Computed values

compound & space group & system & functional & density of states within about 0.2 eV of the Fermi energy [states/eV per atom] \\
\hline
V6NiPt & Pm-3 & at the lattice parameters of Ta6NiPt & MS1 & 1.556 \\